## ThCoC2 in Amm2
r2SCAN results
net magnetization: 0.00 μB per atom

## V3GaC in Cmcm
isotropic Eliashberg theory in PBEsol results
isotropic Eliashberg Tc: 0.6 K

## Ba3Pd2Au3 in Cmcm
r2SCAN results
width of the photon-energy interval showing hyperbolic behaviour: 0.00 eV
CIELAB chroma: 2
L* colour parameter: 68
color coordinate a*: 2
b* (yellowness/blueness): 0.0
lowest plasma energy Ep over electric-field directions: 1.95 eV

## zinc-blende CdTe
AMSET without the carriers' screening of phonons (r2SCAN's bands fitted to HSE06's, with spin-orbit coupling) results
μe (AMSET, 600 K): 243 cm²/Vs
n-type PF_max at 600 K calculated with AMSET: 4.4 μW/(cm K²)
Seebeck coefficient calculated with AMSET at 600 K and an electron concentration of 10¹⁹ cm⁻³: -127 μV/K
ZT at optimal n-type doping (T = 600 K, assumed κL): 0.22
AMSET-calculated n-type mobility at 600 K along the axis with the second-highest mobility: 243 cm²/Vs
electron POP scattering rate at 600 K (undoped crystal): 60.2 per ps

## BaBi2 in P2_1/m
r2SCAN+rVV10 results
bulk modulus B0: 32 GPa

## Zr3NbC4 in R-3m
r2SCAN, from the Fermi surface results
direction-averaged plasma frequency: 4.09 eV

## SnBi4Po7 in P-3m1
HSE06 results
remark: without spin-orbit coupling
theoretical VBM–CBM gap: 0.06 eV

## CrSbO4 in I4_1md, temperature: 300, mass of: Sb, mass: 180.9
Boltzmann equation in r2SCAN, with Sb's mass set to 180.9 results
remark: without scattering by spins
b-axis lattice thermal conductivity at 300 K (BTE, r2SCAN) with the atomic mass of one element changed: 32.03 W/m·K
c-axis lattice thermal conductivity at 300 K from the Boltzmann transport equation in r2SCAN with the atomic mass of one element altered: 40.41 W/m·K

## Ga4SnSb2Se in I-42m
r2SCAN with independent particles and G0W0's gap results
variation of the optical absorption onset with polarisation: 0.15 eV
electronic contribution to the relative permittivity at the independent-particle level: 14.60
photovoltaic efficiency limit for an absorber thickness of 30 nm: 5.19 %
absorption coefficient at 589 nm: 39.90 per μm

## LiMgAlH6 in P321, temperature: 300, mass of: H, mass: 8.0
Boltzmann equation in r2SCAN+rVV10, with H's mass set to 8 results
coherence fraction κC/(κP + κC) at 300 K from r2SCAN BTE calculations with one element's mass modified: 11.61 %
r2SCAN BTE 4ph share of heat-carrying phonon scattering at T = 300 K with mass substitution on one element: 5.0 %
Λ50 at 300 K (phonon BTE, r2SCAN, mass of one element changed): 28.3 nm
κph,a (300 K, r2SCAN BTE, modified mass for one atomic species): 5.42 W/m·K
b-axis lattice thermal conductivity at 300 K (BTE, r2SCAN) with the atomic mass of one element changed: 5.42 W/m·K
c-axis lattice thermal conductivity at 300 K from the Boltzmann transport equation in r2SCAN with the atomic mass of one element altered: 5.60 W/m·K

## UAl in Pmma
r2SCAN results
net magnetization: 0.00 μB per atom

## Heusler ScCu2Ga in Fm-3m
isotropic Eliashberg theory in r2SCAN results
isotropic Eliashberg Tc: 0.0 K

## βII-Li2FeSiO4
Boltzmann equation in r2SCAN results
remark: without scattering by spins
r2SCAN Boltzmann-transport lattice thermal conductivity anisotropy (highest/lowest direction) at 300 K: 1.80
minimum over directions of the lattice thermal conductivity κl at 300 K from r2SCAN Boltzmann transport: 7.39 W/m·K
orientationally averaged κ_lat at 300 K from r2SCAN: 9.76 W/m·K

## MAX-phase Nb2GaC
r2SCAN results
formation energy from the elements: -0.61 eV atom⁻¹

## In3SbSe6 in C2/m
r2SCAN+rVV10 results
V/N: 27.9 Å³ per atom

## Ta2NbO7F in Cmmm
r2SCAN results
λ (r2SCAN, electron doping of 0.1 e/atom): 0.37
α²F-weighted log-average phonon energy from r2SCAN with 0.1 excess electrons per atom: 32.0 meV
r2SCAN-based critical temperature for superconductivity in anisotropic theory under n-type doping of 0.1 electrons per atom: 2.4 K
Tc at 0.1 e/atom electron doping (r2SCAN): 0.9 K